Computed values

Sc2RuGe2 [C2/m, #12] by r2SCAN -> mean Bader charge (Sc) 1.55 e, mean Bader charge (Ru) -1.12 e, mean Bader charge (Ge) -0.99 e